Q: What does DFT (PBE) give for BaSrZrTiO6 (space group No. 216)?
A: The static εr is 346.2.

Q: What does DFT (PBEsol) give for LiNbO3-type lithium tantalate?
A: The static εr is 40.6.
Measurements on LiTaO3 (R3c) find a static permittivity of 45 (single crystal).